First-principles data

crystal  symmetry  case  method  remark  result
Mn2Zn5Ga  Pbam  -  r2SCAN+rVV10  -  D(E) averaged from about 0.4 eV below to about 0.4 eV above E_F 0.379 states/eV per atom; near-E_F spin polarization -33.67 %; largest local spin magnetic moment μ_spin 3.489 μB
C4 Si3  Imm2  substitutional N on the C site (site 6 of 8), doped with 12.5% nitrogen  OFR2  -  D(E) averaged from about 0.4 eV below to about 0.4 eV above E_F 0.052 states/eV per atom
intermetallic TiRh₄Zn₂Al  P4/mmm  neutral Ti vacancy, supercell of 32 atoms  vdW-DF  -  D(E) averaged from about 0.4 eV below to about 0.4 eV above E_F 0.396 states/eV per atom
Nb2GaN  P63/mmc  neutral Nb-on-Ga antisite, 32-atom cell  r2SCAN  doubtful: it relaxed to a cell whose proportions differ from the given one's by over 8%  D(E) averaged from about 0.4 eV below to about 0.4 eV above E_F 0.420 states/eV per atom
intermetallic Nb₃Au  Pm3̄n  substitutional Ge on the Au site, 1/8 substitution  r2SCAN+rVV10  -  D(E) averaged from about 0.4 eV below to about 0.4 eV above E_F 1.076 states/eV per atom
intermetallic Sc₂FeAg  P4/mmm  -  HSE06  -  D(E) averaged from about 0.4 eV below to about 0.4 eV above E_F 0.357 states/eV per atom
TiCoGe (titanium cobalt germanide)  Pnma  substitutional Ga on the Ge site, 1/8 substitution  LDA  -  D(E) averaged from about 0.4 eV below to about 0.4 eV above E_F 0.759 states/eV per atom
Ti₅Te (titanium telluride)  Cmmm  neutral Ti vacancy (site 2 of 3), supercell of 36 atoms  r2SCAN  -  D(E) averaged from about 0.4 eV below to about 0.4 eV above E_F 1.192 states/eV per atom
In₆GaSb₇ (indium gallium antimonide)  C2/m  -  BEEF-vdW  -  D(E) averaged from about 0.4 eV below to about 0.4 eV above E_F 0.595 states/eV per atom
intermetallic VCrPt₆  P4/mmm  -  HSE06  -  D(E) averaged from about 0.4 eV below to about 0.4 eV above E_F 0.561 states/eV per atom; near-E_F spin polarization 32.53 %; largest local spin magnetic moment μ_spin 3.482 μB
L12 PtNi3  Pm-3m  Ag substituting for Ni, 1 in 24  PBEsol  -  D(E) averaged from about 0.4 eV below to about 0.4 eV above E_F 1.481 states/eV per atom; near-E_F spin polarization -50.83 %; total spin magnetic moment of the cell 18.49 μB; largest local spin magnetic moment μ_spin 0.763 μB
intermetallic Nb₂Ru₃Al  P4/mmm  -  PBEsol  -  D(E) averaged from about 0.4 eV below to about 0.4 eV above E_F 0.804 states/eV per atom